Simulation summary

rhombohedral ordered Sc0.5In0.5N [R-3m, #166], +3% uniaxial strain along [0001], other dimensions held by HSEsol+SOC → theoretical direct gap E_g,dir 2.986 eV
TlI, sheet by PBE → theoretical direct gap E_g,dir 2.600 eV
Zn4SnSiO8 [I-4], -0.5% biaxial strain in the (110) plane by PBEsol+D3(BJ) → theoretical direct gap E_g,dir 1.909 eV
Ba2SrTi3O9 [P-3m1], -1% uniaxial strain along [11-20] by vdW-DF2 → theoretical direct gap E_g,dir 1.922 eV